| Compound | System | Functional | Remark | Result |
|---|---|---|---|---|
| N dangling bond (back-bonded to two Si) near the nitrided SiO$_{2}$/Si(001) interface | 1.9 Å into the amorphous SiO2 from interface 2, total charge -1, reaction: N-H + H in a bond of the channel → bare N + H2 | HSE06 hybrid DFT | one path at one site in one model; the bonds that change differ from those named; not checked against measurements | forward activation energy 1.23 eV; reverse activation energy 0.12 eV; ΔE$_{rxn}$ 1.11 eV |
| near-interfacial V_O defect with one F atom added, a-SiO$_{2}$ on a-InGaZnO$_{4}$, model #2 | 0.4 Å into the a-SiO$_{2}$ from interface 1 | TASK | one site in one model; one charge is only metastable; includes a wider rearrangement of the stack; the same calculation in HSE06 missed its lab check | (+1/0) charge transition level above the VBM of amorphous InGaZnO$_{4}$ 4.01 eV; (+1/-1) charge transition level above the VBM of amorphous InGaZnO$_{4}$ 2.85 eV |
| bare W(110) | reaction [C2H5O]* + HfCl4 → Cl* + [C2H5O]HfCl3 at a full inhibitor layer of ethanol (bound by EtOH → C2H5O* + ½ H2; 6.7 per nm²), 1.48 nm² cell | rev-vdW-DF2//r²SCAN+rVV10 | not checked against measurements; a higher saddle may lie on the way; a lower path may exist; an unconfirmed saddle | ΔE‡ relative to the separated reactants 1.54 eV; activation barrier from the adsorbed state 1.91 eV |
| gas-phase ion-pair formation e⁻ + HfCp2Br2 → HfCp2Br⁺ + Br⁻ + e⁻ | - | r²SCAN-D4//ωB97X-D3(BJ) | not checked against measurements | thermochemical threshold at 0 K 6.61 eV |
| amorphous indium-zinc oxide (2:1 In:Zn) | metal with a share of the trapped electrons at an O vacancy holding one H (charge -1; with two electrons trapped on metals) | LAK ΔSCF on r²SCAN geometries | not checked against measurements; a learned potential made the glass; without the cell's charged background, about 0.2 eV higher per unit of positive charge; most sites may ionize in a larger cell; some sites aren't minima in HSE06; most sites include a lasting rearrangement of the glass; most sites are probably less stable than at charge +1 | average In 3d binding energy shift for 4 sites occupied by In, with respect to the In average in the defect-free film -0.35 eV; lowest shift in In 3d core-electron binding energy (ΔCEBE) among 4 indium sites, measured from the indium mean in the defect-free film -0.48 eV; In 3d BE shift vs. the defect-free film's In mean (highest of 4 sites occupied by In) -0.21 eV |
| clean (111) facet of Cu | inhibitor layer of 1,3-diisopropylimidazol-2-ylidene (bound by IiPr → IiPr*), lateral cell area: 1.48 nm² | rev-vdW-DF2//r²SCAN+rVV10 | r2SCAN+rVV10 missed its lab check on layers' densities and losses | θ$_{sat}$, until sites run out or further molecules gain over 0.5 eV less than the first 1.3 molecules per nm² |
| O ingress at the Al-terminated (110) face of Al$_{3}$Ti | 10.0 at./nm² of adsorbed O (7 per simulation cell), weakest-bound atom migrating from the shallower (≤ 2.15 Å) to the deeper (2.15–5 Å) subsurface region, most stable site in each, others as surface spectators | rev-vdW-DF2 | not checked against measurements; the layer reconstructs the surface, and other reconstructions may be lower; metastable, as a structure with another adatom moved lies lower; rough, as the saddle is mainly a motion of other atoms | ZPE correction to the activation energy -0.03 eV; rate prefactor ν at 300 °C 6.8e+12 s⁻¹ |
| α-aluminium oxide | nitrogen–nitrogen complex (N$_{O}$–N$_{O}$), charge +2, spin 1, about C1 symmetry, nucleus: Al with 4 O at 1.74 to 2.08 Å and 2 N at 1.94 to 2.08 Å, 1.94 Å from the atom with the most spin | DD-PBE0 on HSE06 geometries | the isotropic part lacks core polarization | isotropic component of the aluminum-27 hyperfine interaction -8.55 MHz; axial part b of the aluminum-27 hyperfine interaction (A∥ = A$_{iso}$ + 2b) 2.81 MHz |